Calculated properties

Within LDA, an atomically thin sheet of monoclinic Br6 Ca1 Sn2 (C2/m) (1-layer) is found to have a hole mass (harmonic mean over directions) of 2.035 m_e.